First-principles data

crystal  theory  minimum Mo-Mo distance [angstrom]
Σ5 (001) twist grain boundary in bcc Mo  r2SCAN meta-GGA  2.51